Computed values

r2SCAN+rVV10 predicts that the (010) surface of NaLiCdGeS4 (Pc) (against: water) has a semilocal ionisation energy of 5.53 eV and a semilocal electron affinity of 2.90 eV. DFT-HSE06 predicts that rubidium yttrium tantalum oxide (RbY4TaO9) (P21/m) has a computed least direct gap of 5.23 eV. DFT-r2SCAN predicts that cesium zinc phosphide (CsZnP) (P63/mmc) has a density of 4.49 g/cm³, an energy above competing phases of -69 meV/atom and a cohesive energy of 2.38 eV/atom. r2SCAN+U gives scandium titanium oxide (ScTi15O32) (Amm2) a density of 3.81 g/cm³ and a states at Fermi level of 0.232 per eV per atom. DFT-r2SCAN gives thorium palladium silicide (ThPd2Si2) (I4/mmm) a volume of 17.9 Å³ per atom. DFT-HSE06 predicts that PbFCl-type ZrOS has a formation energy of -2.67 eV per atom. DFT-HSE06 gives mercury beryllium telluride (HgBe7Te8) (C2) a computed band gap of 2.52 eV. DFT-r2SCAN gives lead tin oxide (Pb3SnO5) (Pmc21) a density of 8.61 g/cm³, an energy above competing phases of 65 meV/atom and a cohesive energy of 4.29 eV/atom. HSEsol gives Y7MoSi8O28 (P1) a volume of 12.4 Å³ per atom. r2SCAN+rVV10 gives YSc2Ge6SbTe12 (C2/m) a net magnetic moment of 0.00 μB per atom. DFT-r2SCAN gives Na5TlC12(BH4)2 (P-3m1) a formation energy of -0.16 eV per atom. DFT-PBEsol gives Sc10Zr5Ru10Ag9Si (I4) a density of 8.14 g/cm³, an energy above competing phases of 53 meV/atom and a states at Fermi level of 0.36 per eV per atom.